First-principles data

When an O atom (neighbours In at 2.04 Å (which has 5 O), In at 2.11 Å (6 O), In at 2.12 Å (6 O); 2.55 Å from the defect) at an O vacancy holding one H (charge -1; as H on metal; the missing O was bonded to 1 In and 2 Ga; nearest metals Ga at 1.7 Å, Ga at 1.9 Å, In at 2.0 Å, In at 3.2 Å and Ga at 3.2 Å) in amorphous In-Ga oxide (In:Ga = 3:1) is calculated with HSE06 on r2SCAN geometries (remark: such values missed their lab check; a learned potential made the glass; it may ionize in a larger cell; metals trap two of the electrons, and in HSE06 such forms are almost never as stable as charge +1), the C_Q (e²qQ/h) of ¹⁷O is 3.07 MHz and the asymmetry ηQ of the quadrupole coupling tensor is 0.35. When the vacancy-vacancy pair (V(C)–V(Si)) in 3C-SiC (3C polytype, charge -1, spin 1/2, about Cs symmetry, nucleus: C with 4 Si at 1.88 to 1.91 Å, 2.94 Å from the atom with the most spin, mean of 2 alike) is calculated with HSE06, the isotropic HFCC for ¹³C is 16.6 MHz, the axial component b of the carbon-13 hyperfine tensor (A∥ = a + 2b) is 3.70 MHz, the Voronoi spin population of the atom is 0.034 electrons, the s-orbital spin population in the atom's PAW sphere is 0.003 electrons and the Np↑ − Np↓ in the atom's PAW sphere is 0.019 electrons. We ran LDA on polar Pca2₁ ZrO₂ containing Gd on 6.25% of cation sites together with compensating O-site vacancies on 1.56% of O sites (clamped to the polar phase's (001) plane at -1% biaxial strain, in its own lowest orientation, one quasi-random Zr30Gd2O63 cell) (remark: not checked against measurements) and found that its ΔE vs. polar Pca21 film is 0.0 meV per formula unit. We ran LAK on r2SCAN geometries on 4H-SiC (P63mc) doped with nitrogen to 1.0×10²¹ cm⁻³ (2.08% of the carbon sites) (periodic array of neutral dopants, site beside 4 Si (quasi-cubic), at the undoped r2SCAN lattice, site symmetry 3m, no spin-orbit coupling) (remark: the same calculation in HSE06 missed its lab check; another form is close in energy, and other methods may prefer it) and found that its electron optical mass parallel to c for the rigid-band host at equal carrier concentration is 0.625 m0 and its rigid-band optical mass m*_opt perpendicular to c of the undoped crystal at matched electron density is 0.387 m0. When the band of the bend of OH bonded to two Al (mixed with the bend of OH bonded to two Al and Hf; the lower in wavenumber of 2 such; one mode per cell) at the reacting site after the step O-H* + HfCl4 → O-HfCl3* + HCl on OH-terminated α-Al₂O₃(0001) with 15.3 bridging OH nm⁻² (1.4 nm² cell) is calculated with r2SCAN+rVV10 (remark: such values missed their lab check in r2SCAN+rVV10; the product may have lower forms), the harmonic normal-mode frequency is 852 cm⁻¹. When an N atom (bonded to 2 C and Sn, and to Mo of the surface; one of 2 alike) of intact adsorbed Sn(NMe2)4 on pristine Mo(110) (coverage 0.89 per nm²) is calculated with r2SCAN+rVV10 (remark: at best metastable, as a reacted form is lower), the internuclear distance of the nitrogen-carbon bond is 1.45 Å, the internuclear distance of the nitrogen-tin bond is 2.30 Å, the length of the N-Mo bond to the substrate is 2.22 Å and the Δz above the uppermost heavy atom of the adsorbate-free surface is 2.3 Å. When the yttrium-hydrogen pair (Y(Zr)–Hᵢ) in ordered Hf₀.₅Zr₀.₅O₂ (No. 7) (polar orthorhombic phase, Hf and Zr in alternate (001) planes, charge -2, C1 symmetry, local vibrational mode: the 2nd highest of 3) is calculated with HSE06 at r2SCAN's lattice, the harmonic frequency calculated in the 96-atom host supercell with one k-point is 1264 cm⁻¹. When HfO₂:Ce (Pca2₁, Ce on 6.25% of cation sites) ((111) film at +1% biaxial strain, one quasi-random Hf30Ce2O64 cell) is calculated with HSE06 on r2SCAN+rVV10 geometries (remark: not checked against measurements), the calculated bandgap (counting any defect levels) is 4.0 eV.